Calculated properties

crystal & space group & case & method & result \\
\hline
tetragonal CaAg6Si2 & P4/mmm & - & DFT (PBEsol) & DOS within ~0.2 eV of EF 0.283 states/eV per atom; stiffness matrix element C11 146.5 GPa; stiffness matrix element C13 91.87 GPa; stiffness matrix element C44 53.05 GPa \\
tetragonal NbW7 & P4/mmm & pressurized to 8 GPa & DFT (PBEsol) & DOS within ~0.2 eV of EF 0.371 states/eV per atom \\